Simulation summary

NaSr2CoN3 [P21/m] was studied in r2SCAN, where its formation enthalpy equals -0.48 eV per atom. Within r2SCAN+rVV10, monoclinic S5 Sc3 Tl1 [P21/m] is found to have a formation enthalpy of -1.94 eV per atom. Within r2SCANh, orthorhombic Cu16 O24 Sn1 Sr7 [Pmm2] is found to have a formation enthalpy of -1.47 eV per atom. monoclinic Be2 Hg1 S5 Zn2 [C2] was studied in r2SCAN+rVV10, where its formation enthalpy equals -0.91 eV per atom. Within HSE06+D3, orthorhombic Ba1 Cu2 Se2 [Pnma] is found to have a formation enthalpy of -1.15 eV per atom. rhombohedral Be12 C1 N6 O1 [R-3] was studied in r2SCAN, where its formation enthalpy equals -0.98 eV per atom. cubic F10 K12 Si1 Te3 [Im-3m] was studied in HSE06, where its formation enthalpy equals -2.39 eV per atom. tetragonal O5 S2 Sm2 Zr2 [I4/mmm] was studied in r2SCAN, where its formation enthalpy equals -3.37 eV per atom. monoclinic rubidium orthoborate [P21/c] was studied in r2SCAN, where its formation enthalpy equals -2.04 eV per atom. Within r2SCAN+rVV10, rhombohedral Li2 Mg1 Sb1 Se4 Tl1 [R3m] is found to have a formation enthalpy of -0.94 eV per atom. trigonal Cs1 Rh2 Ru4 Sb6 Ta4 Ti1 [P-3m1] was studied in optB86b-vdW, where its formation enthalpy equals -0.41 eV per atom. CaYO2 [P4/mmm] was studied in PBEsol, where its formation enthalpy equals -2.99 eV per atom.